Simulation summary

formula  symmetry  theory  electron-phonon resistivity at 373 K along [100] [uOhm cm]  electron-phonon resistivity at 373 K along [001] [uOhm cm]  direction-averaged phonon-limited resistivity at 373 K [uOhm cm]
In  I4/mmm  RPBE + Boltzmann transport  14.3  14.4  14.3